monoclinic Ge2SbSc6Se3 (C2/m) by r2SCAN => nearest neighbours (Sc–Ge) 2.69 Å, nearest neighbours (Sc–Se) 2.74 Å, nearest neighbours (Sc–Sb) 2.84 Å
tetragonal F4LiO2Re (P-421m) by r2SCAN+rVV10 => mean Bader basin volume (Li) 2.9 Å³, mean Bader basin volume (Re) 8.8 Å³, mean Bader basin volume (O) 14.9 Å³, mean Bader basin volume (F) 13.2 Å³
hexagonal InRhTm (P-62m) by r2SCAN => states at the Fermi level 0.56 per eV per atom
Mg3NiPt12 (P4/mmm) by r2SCAN => states at Fermi level with spin-orbit coupling 0.94 per eV per atom, cohesive energy with spin-orbit coupling 4.93 eV/atom
high-barium disilicate by HSE06 => theoretical band gap 6.57 eV
orthorhombic Ca5P6Sn2 (Pbam) by r2SCAN => electron mass (along c) 0.16 m_e, electron mass (along b) 0.39 m_e, electron mass (along a) 0.49 m_e
tetragonal Au5Ca4Y (P4/mmm) by r2SCAN => nearest neighbours (Y–Au) 3.04 Å, nearest neighbours (Ca–Au) 3.12 Å
monoclinic Ac2As6Ba3U (C2/m) by r2SCAN+rVV10 => electrons per atom (filled shells, U 5f) 2.7, band centre from the valence band top (filled shells, U 5f) -0.58 eV, electrons per atom (filled shells, As 4s) 1.6, band centre from the valence band top (filled shells, As 4s) -9.10 eV, electrons per atom (filled shells, As 4p) 4.1, band centre from the valence band top (filled shells, As 4p) -1.15 eV
cubic Be22Tc (Fd-3m) by r2SCAN => mean Bader basin volume (Tc) 42.0 Å³, mean Bader basin volume (Be) 4.2 Å³
C5H4LiNO3S (P-1) by r2SCAN+rVV10 => mean Bader charge (Li) 0.91 e, mean Bader charge (C) 0.19 e, mean Bader charge (O) -1.44 e, mean Bader charge (N) -1.34 e, mean Bader charge (H) 0.09 e, mean Bader charge (S) 3.45 e
hexagonal H5InO7P2 (P63mc) by HSE06 => theoretical band gap 5.92 eV
orthorhombic MnV2 (Cmcm) by r2SCAN => interband ε2 (0.5 eV) 59, interband ε2 (0.75 eV) 41, interband ε2 (1 eV) 37, interband ε2 (1.25 eV) 38, interband ε2 (1.5 eV) 37, interband ε2 (2 eV) 30
monoclinic AuMgSr4 (P21/m) by r2SCAN => formation energy -0.26 eV per atom
rhombohedral La2PtTe (R3m) by r2SCAN+rVV10 => mean Bader basin volume (La) 23.8 Å³, mean Bader basin volume (Pt) 34.4 Å³, mean Bader basin volume (Te) 42.7 Å³
monoclinic BiDyNa2S4 (P2/m) by HSE06 (remark: 4f levels left out) => theoretical band gap 2.73 eV
hexagonal In2PTi6 (P-62m) by r2SCAN => formation energy -0.53 eV per atom
orthorhombic Ge3HfPd3Sc2 (Amm2) by r2SCAN => interband ε2 (3 eV) 14, interband ε2 (5 eV) 9.7
orthorhombic Cu3Hf2Zr3 (Immm) by r2SCAN => nearest neighbours (Hf–Cu) 2.73 Å, nearest neighbours (Zr–Cu) 2.74 Å
monoclinic CsH6Rb5 (C2/m) by r2SCAN+rVV10 shifted to the HSE06 gap => onset of direct absorption at 1 per μm 3.73 eV, theoretical onset above band gap 0.01 eV, onset of direct absorption at 10 per μm 3.99 eV, direct absorption at 589 nm 0.00 per μm, efficiency of an ideal solar cell 0.5 μm thick by direct absorption 0.5 %
orthorhombic As3PdSr2 (Fmmm) by r2SCAN+rVV10 => volume 24.4 Å³ per atom
rhombohedral BiNaSe2 (R-3m) by r2SCAN+rVV10 => volume 26.4 Å³ per atom
monoclinic Mo2O15P4 (P21/c) by HSE06 => theoretical least direct gap 3.38 eV
monoclinic Ag2CuF6Ni (P21/c) by r2SCAN+U => field gradient Vzz (Ni) -2.85 ×10²¹ V/m², field gradient's asymmetry (Ni) 0.05, quadrupole coupling size (Ni) 11.2 MHz, highest NQR line (Ni) 5.58 MHz
tetragonal Ru4Zn3 (I4/mmm) by r2SCAN => net magnetic moment 0.00 μB per atom